## Al2O3(1-102) (α phase, clean surface), surface O atom (bonded to 3 Al, and to Hf of the adsorbate; 0.2 Å above the adsorbate-free surface's top heavy atom; one of 2 alike) beside intact adsorbed HfCl4, coverage 0.82 per nm²
r²SCAN+rVV10 results
shortest bond length O-Al: 1.87 Å
longest bond length O-Al: 2.27 Å
bond length O-Hf (to the adsorbate): 2.10 Å